Calculated properties

Mg2Rh3Si in Cmmm by r2SCAN meta-GGA → elastic constant (C11) 290 GPa, elastic constant (C12) 115 GPa, elastic constant (C13) 97.6 GPa, elastic constant (C22) 295 GPa, elastic constant (C23) 97.4 GPa, elastic constant (C33) 253 GPa
manganese(IV) selenite (Mn(SeO3)2) in P2_1/c by r²SCAN+U → elastic constant (C46) 10.0 GPa